Calculated properties

Compound; Symmetry; Case; Functional; Theoretical band gap [eV]
Cu5Au3; #65; biaxial ε∥ = +1.2%, (001) plane; HISS+SOC; 0.00
SnCdS2; #123; -; HSEsol; 0.00